{"compound": "α-Al2O3", "space_group": "R-3c", "system": "C on O's site next to Ga on Al's site, charge +2, atom: Al with 5 O at 1.78 to 2.02 Å and 1 C at 2.05 Å, 2.0 Å from the defect", "method": "HSE06 ΔSCF on r2SCAN geometries", "remark": "such values missed their lab check, which had only other elements", "Al 2p BE shift vs. pristine crystal [eV]": 0.81}
{"compound": "gaseous MoF5(SH)", "system": "name: pentafluoro(sulfanyl)molybdenum", "method": "G0W0@ωB97X-D3(BJ)//ωB97X-D3(BJ)", "remark": "not checked against measurements", "IE of occupied level 1, numbered from the top with degenerate levels merged [eV]": 11.3, "IE of occupied level 2, numbered from the top with degenerate levels merged [eV]": 12.2, "IE of occupied level 3, numbered from the top with degenerate levels merged [eV]": 14.6, "IE of occupied level 4, numbered from the top with degenerate levels merged [eV]": 14.6, "IE of occupied level 5, numbered from the top with degenerate levels merged [eV]": 15.0, "IE of occupied level 6, numbered from the top with degenerate levels merged [eV]": 15.1}
{"compound": "m-hafnium oxide", "system": "W at an interstitial site", "method": "DD-RSH-CAM", "nearest-neighbour distance dNN of W (neighbour: O), charge -1 [Å]": 2.10, "nearest-neighbour distance dNN of W (neighbour: O), charge -2 [Å]": 2.11}
{"compound": "amorphous SiO2 with 4.1 OH per nm²", "system": "band of the Si-O stretch of OH bonded to Si (mixed with the motion of the slab's own bonds; Si-O stretch of O bonded to Mo and Si; the lower in wavenumber of 2 such; 5 modes per cell) at the reacting site after the step O-H* + O-MoCl4* → (O)2MoCl3* + HCl (earlier: MoCl5 binds at O-H and loses Cl as HCl), 1.5 nm² cell", "method": "PBEsol", "remark": "one small patch, and a learned potential made the glass; another conformer than in r2SCAN+rVV10; the product may have lower forms", "bond length averaged over the stretching bonds [Å]": 1.623}
{"compound": "reaction SiH3N(CH3)2* → SiH2N(CH3)2* + H* on Si-terminated IrSi(011) (axes b < a < c) precovered with 3.8 PF3 per nm²", "system": "slab area 1.57 × 10⁻¹⁴ cm² per cell", "method": "rev-vdW-DF2", "remark": "the layer rearranges into a higher form than its reference, and a lower one may exist", "TS Si···H distance (bond cleavage) [Å]": 1.59, "imaginary frequency of the transition state (magnitude, rigid slab) [cm⁻¹]": 155, "Bader charge on the adsorbate in the transition state (net) [e]": -0.02, "change in forward activation energy on including zero-point energy [eV]": -0.06}
{"compound": "Cl_O in amorphous Ga-Zn oxide (Ga:Zn = 1:5)", "system": "mean value over the sites", "method": "DD-PBE0", "remark": "a learned potential made the glass; not checked against measurements", "reaction energy Er for occupying the vacant O site from ½Cl2 (charge state going from 0 to +1, electron chemical potential at the CBM, negative if downhill) [eV]": -1.43, "reaction energy Er for occupying the vacant O site from ½Cl2 (charge state going from +2 to +1, electron chemical potential at the CBM, negative if downhill) [eV]": -3.30}
{"compound": "amorphous In-Ga-Zn oxide (In:Ga:Zn = 4:1:1)", "system": "In atom (bonded to 5 O; to 4 O without the defect; 2.83 Å from the defect) at interstitial H (charge +1; as a hydroxyl; nearest metals In at 2.5 Å, Zn at 2.5 Å, In at 2.6 Å, In at 2.8 Å and In at 3.0 Å)", "method": "r²SCAN", "remark": "not checked against measurements; a learned potential made the glass; without the cell's charged background, about 0.2 eV higher per unit of positive charge; with the core hole its sign may differ", "In 1s binding energy shift without final-state effects, relative to the In average in the defect-free film [eV]": 0.20, "defect-induced initial-state shift in the In 1s binding energy of the same atom [eV]": 0.11}
{"compound": "gas-phase dissociation Zn(NiPr2)⁺ → Zn + NiPr2⁺ (rearranged)", "method": "ωB97M-V//ωB97X-D3(BJ)", "remark": "not checked against measurements; a ground state's spin is unsure; the ion is at best metastable", "energy of dissociation at 0 K [eV]": -1.93}
{"compound": "gallium zinc oxide (amorphous, 1 Ga per 1 Zn)", "system": "O atom (neighbours Ga at 1.85 Å (which has 4 O), Ga at 1.89 Å (3 O), Ga at 1.97 Å (5 O); 2.77 Å from the defect) at an O vacancy holding one H (charge 0; as H on metal; the missing O was bonded to 3 Ga; nearest metals Ga at 1.6 Å, Ga at 2.0 Å, Ga at 2.1 Å, Zn at 3.2 Å and Zn at 3.3 Å)", "method": "HSE06 on r2SCAN geometries", "remark": "not checked against measurements; a learned potential made the glass; it may ionize in a larger cell; this form is never the stable one in HSE06", "oxygen-17 isotropic hyperfine coupling (HFC) [MHz]": -75.0, "oxygen-17 principal hyperfine parameter A of smallest magnitude [MHz]": -61.0, "¹⁷O HFC tensor principal value of intermediate magnitude [MHz]": -61.0, "principal ¹⁷O hyperfine coupling constant of largest magnitude [MHz]": -103}
{"compound": "gas-phase reaction Ru(dmbd)(CO)2 + Si(CH3)(OSiH3)3 → Ru(Si(OSiH3)3)(dmbd)(CH3)(CO)2", "system": "second reactant: a molecular model of a methyl; surface modeled: a low-k organosilicate; dmbd: 2,3-dimethylbutadiene", "method": "PW6B95-D3(BJ)//ωB97X-D3(BJ)", "remark": "not checked against measurements; part of the path wasn't followed, so the barrier may be higher", "enthalpy of the singlet transition state relative to the separated reactants at 298 K [kJ mol⁻¹]": 27.2}
{"compound": "bare Al(111)", "system": "reaction Pt(MeCp)Me3 → Pt(MeCp)Me2* + Me* (dissociative adsorption), 1.10 nm² cell", "method": "rev-vdW-DF2//r2SCAN+rVV10", "remark": "not checked against measurements; other bonds change too", "energy of the product relative to the separated reactants [eV]": -2.92}
{"compound": "β-gallium oxide", "space_group": "C2/m, no. 12", "system": "complex formed by a C dopant on an O site and a Si dopant on a Ga site, charge 0, spin 1/2, on the Ga site with 4 O at a mean 1.84 Å and the O site with 3 Ga at a mean 1.87 Å, about C1 symmetry, nucleus: O with 1 Si at 1.67 Å and 2 Ga at 2.01 to 2.06 Å, 2.8 Å from the atom with the most spin", "method": "HSE06", "isotropic part of the ¹⁷O hyperfine tensor [MHz]": -9.39, "axial component of the ¹⁷O hyperfine tensor, (A∥ − A_iso)/2 [MHz]": -3.90, "¹⁷O CQ [MHz]": 4.62, "η": 0.63, "net spin within the atom's Voronoi cell [electrons]": 0.023, "net s-electron spin within the atom's projector augmented-wave sphere [electrons]": 0.001}
{"compound": "bare, unpassivated (110) RuAl", "system": "surface Ru atom (bonded to 6 Al and 4 Ru, and to 2 C of the adsorbate; 0.1 Å above the adsorbate-free surface's top heavy atom; one of 2 alike) beside intact adsorbed Pt(MeCp)Me3, at a coverage of 1.00/nm²", "method": "PBEsol ΔSCF on r2SCAN+rVV10 geometries", "remark": "its lab check passed, but had no case like this; partly dissociated, with a bond stretched by over 18%; at best metastable, as a reacted form is lower", "Ru 3d5/2 relative binding energy (substrate line set to zero) [eV]": 0.18}
{"compound": "Ru(cyclo[CH2CHCHCHCHCH])/Ru(10-15) with a preadsorbed O coverage of 11.8 atoms nm⁻²", "system": "slab area 1.35 × 10⁻¹⁴ cm² per cell", "method": "optB88-vdW//rev-vdW-DF2", "remark": "the same calculation in rev-vdW-DF2 missed its lab check on clean surfaces; the layer rearranges into a higher form than its reference, and a lower one may exist; an adsorbate's ring lies on the surface, and has nearly left its metal; the search may have missed a lower arrangement of the layer; it binds differently on the clean surface", "adsorption energy penalty vs. the clean surface (positive = weaker binding) [eV]": 1.43}
{"compound": "pristine (111) facet of Ir", "system": "ordered monolayer of the carboxylic acid C11H5F17O2 (R-COOH → RCOO* + ½ H2, R = 1H,1H,2H,2H-perfluorodecyl), areal density 2.24 nm⁻², 1-molecule supercell", "method": "optB88-vdW on rev-vdW-DF2 geometries", "remark": "not checked against measurements; noisy by about 0.05 eV", "substrate work function before coating [eV]": 5.77}
{"compound": "hafnium silicate", "space_group": "I4_1/amd, no. 141", "system": "complex formed by an Al dopant on a Si site and H at an interstitial site, q = +1, S = 1/2, approximately C1 symmetry", "method": "DD-PBE0 on HSE06 geometries", "N↑ − N↓ summed over all Al atoms [electrons]": 0.00, "N↑ − N↓ summed over all H atoms [electrons]": 0.00, "N↑ − N↓ summed over all Hf atoms [electrons]": -0.02, "N↑ − N↓ summed over all O atoms [electrons]": 1.02, "N↑ − N↓ summed over all Si atoms [electrons]": 0.00}
{"compound": "Si(110)/SiO2/HfO2 system", "system": "Si dangling bond (backed by three Si, a centre of the Pb family) near the interface, 0.8 Å into the Si from interface 4, the lower (110) face of Si against SiO2, total charge 0, reaction: Si• + H2 → Si-H + H", "method": "r2SCAN + harmonic transition-state theory", "remark": "one path at one site in one model; the released atom ends up bonded, not free; only H's modes are counted; no tunnelling; the same calculation in HSE06 missed its lab check", "kf,H/kf,D at 125 °C": 4.2, "kf,H/kf,D at 400 °C": 2.8, "reverse H/D kinetic isotope effect at 125 °C": 4.4, "reverse H/D kinetic isotope effect at 400 °C": 2.4}
{"compound": "hexagonal gallium nitride", "system": "complex formed by a P dopant on a N site and the Ga vacancy, charge -3, atom: N with 3 Ga at 1.84 to 1.85 Å, 2.2 Å from the defect", "method": "PBEsol ΔSCF on r2SCAN geometries", "remark": "such values missed their lab check", "N 1s BE shift vs. pristine crystal [eV]": -2.47}
{"compound": "P diffusion along the Σ9 (114)[1-10] symmetric tilt grain boundary in bcc Mo", "method": "r²SCAN", "remark": "this method missed its lab check", "energy of substitutional P relative to the lowest-energy P configuration there [eV]": 0.00, "ΔE of the P interstitial or interstitialcy vs. the most stable P configuration there [eV]": 0.23}
{"compound": "single In-for-Mo substitution 4.6 Å deep in the Si-terminated (10-11) slab of hexagonal MoSi2", "method": "rev-vdW-DF2", "In z-coordinate relative to the top atoms of the clean slab (positive towards vacuum) [Å]": -4.45, "off-center displacement of In [Å]": 0.11, "closest indium–silicon contact distance [Å]": 2.69, "closest indium–molybdenum contact distance [Å]": 3.08, "Bader charge on In [e]": 0.43, "maximum host-atom displacement Δr_max [Å]": 0.34}
{"compound": "monoclinic zirconia", "system": "Au dopant on a Zr site, spin magnetic moments of 1 and 0 μB in charge states -2 and -3, respectively, metastable in charge state -2", "method": "HISS", "remark": "it has rearranged away from the named sites; such values missed their lab check", "energy released on relaxing charge state -2 from the equilibrium geometry of charge state -3 to its own [eV]": 1.89, "energy released on relaxing charge state -3 from the equilibrium geometry of charge state -2 to its own [eV]": 1.75}
{"compound": "the gas-phase abstraction Al(CH3CH(CH3)O)(CH3)2 + F → Al(CH3CH(CH3)O)(CH2)(CH3) + HF", "method": "ωB97M-V//ωB97X-D3(BJ)", "enthalpy of reaction at 298 K [kJ mol⁻¹]": -146.1, "reaction Gibbs energy ΔrG at 100 °C and 1 bar [kJ mol⁻¹]": -150.9, "reaction Gibbs energy ΔrG at 200 °C and 1 bar [kJ mol⁻¹]": -152.7, "reaction Gibbs energy ΔrG at 300 °C and 1 bar [kJ mol⁻¹]": -154.5, "reaction Gibbs energy ΔrG at 400 °C and 1 bar [kJ mol⁻¹]": -156.4}
{"compound": "hexagonal lanthanum oxide", "space_group": "P-3m1, no. 164", "system": "complex formed by a Zr dopant on a La site and the O vacancy, ground-state configuration in each charge state", "method": "DD-r2SCAN", "remark": "not checked against measurements", "V_rel (q = +3, EF = VBM) [Å3]": -3.4, "relaxation volume for q = +3, EF at the CBM [Å3]": -2.0, "change in formation energy per unit tensile biaxial strain in the (001) plane for charge state +3 with the Fermi level at the valence band maximum [meV/%]": 192, "dE_f/dε for uniaxial stress ∥ [100] (ε > 0 in tension, q = +3, EF = E_VBM, min. over orientations) [meV/%]": 36, "max. dE_f/dε over orientations (uniaxial stress ∥ [100], tensile ε > 0, q = +3, EF = E_VBM) [meV/%]": 38}
{"compound": "β-Si3N4(10-10) (NH2: 4.5 nm⁻², NH: 4.5 nm⁻²)", "system": "etch step (*N)2SiF2 + HCl(g) → (*N)SiClF2 + *NH (HCl breaking the Si-N back bond; once the site has reacted with 1 HF), simulation box with 1.32 nm² in-plane area", "method": "r2SCAN+rVV10", "final-state length of the newly formed Si–Cl bond [Å]": 2.19, "final-state length of the newly formed N–H bond [Å]": 1.01}
{"compound": "YF3(010) plus one YF3 unit", "system": "reaction Y(CH3)2* + F* → YF(CH3)2(g) at the added Y atom (originally bonded to 6 F), periodic surface cell, 1.66 nm² in area", "method": "ωB97M-V//r2SCAN+rVV10", "remark": "not checked against measurements", "energy to desorb the etch product [eV]": 3.11}
{"compound": "initially clean Si(100)-p(2×2) with buckled dimers after adsorption of 1.7 S atoms per nm²", "system": "reaction 1/2 S2(g) → S(surface), periodic surface cell, 1.18 nm² in area", "method": "HSE06//r2SCAN+rVV10", "remark": "r2SCAN+rVV10 missed its lab check on metals", "average ΔE of reaction over the coverage range from zero to the present coverage [eV]": -2.44, "mean energy change of the reaction on going from 0.8 nm⁻² to this coverage [eV]": -2.44}
{"compound": "amorphous InGaZnO4 surface with 6.9 OH groups per nm²", "system": "band of the C-H stretch of CH bonded to two C and O (one mode per cell) at the reacting site before the step O-AlMe(OiPr)* + H2O → O-Al(OH)(OiPr)* + CH4 (earlier: AlMe2(OiPr) monomer binds at O-H and loses Me as CH4), computational cell 1.2 nm² in area", "method": "PBEsol", "remark": "not checked against measurements; one small patch, and a learned potential made the glass", "integrated IR absorption intensity per cell, polarised along the surface normal [km/mol]": 8.1}
{"compound": "product complex of the gas-phase ligand exchange Pt(acac)2 + AlI3 → Pt(acac)I + Al(acac)I2", "system": "singlet; acac: acetylacetonate", "method": "ωB97M-V//ωB97X-D3(BJ)", "remark": "not checked against measurements", "ΔH(298 K) relative to separated reactants [kJ mol⁻¹]": -219.1}
{"compound": "indium zinc oxide (amorphous, 5 In per 1 Zn)", "system": "In atom (with a share of the trapped electrons; neighbours O at 2.14, 2.18, 2.26 and 2.28 Å; nearest metal In at 2.90 Å; 1.95 Å from the defect) at an O vacancy (charge 0; the missing O was bonded to 4 In; nearest metals In at 1.9 Å, In at 1.9 Å, In at 2.3 Å, In at 2.4 Å and In at 3.8 Å)", "method": "r2SCAN ΔSCF", "remark": "not checked against measurements; a learned potential made the glass; it may ionize in a larger cell", "In 3d BE shift vs. mean In BE of the defect-free film [eV]": -0.10}
{"compound": "wurtzite AlN with 25% Zn and 8.33% Mo on the cation sublattice", "system": "0 GPa, Al32Zn12Mo4N48 quasirandom supercell, single configuration", "method": "LDA", "remark": "the same calculation in HSE06 missed its lab check; an electronic state is unsure; a structure has almost no gap, so the k-mesh may be too coarse", "computed band gap Eg (counting any defect levels) [eV]": 0.00}
{"compound": "gas-phase protolytic ligand exchange between AlH(CH3)2 and (CH3)3CNH2 forming Al((CH3)3CNH)(CH3)2 and H2", "method": "ωB97X-D3(BJ)", "Al–N internuclear separation for the new bond in the first-listed product [Å]": 1.78, "Mayer bond order of the new Al-N bond in the first product": 1.21, "Al Hirshfeld charge (first product) [e]": 0.56, "interatomic distance for the second product's new H-H bond [Å]": 0.76, "MBO(H–H) for the new bond in product 2": 1.00}
{"compound": "diamond (carbon)", "system": "Bi on a lattice site, neutral charge state, 1 unpaired electron, defect concentration 1 × 10²⁰ cm⁻³, T = 300 K, RTA", "method": "r2SCAN + T-matrix and Boltzmann transport", "remark": "this method missed its lab check; leaves out scattering by the defect's spin or reorientation", "frequency below which phonons carry 50% of the heat [THz]": 13, "Λph at 50% cumulative κph [nm]": 95}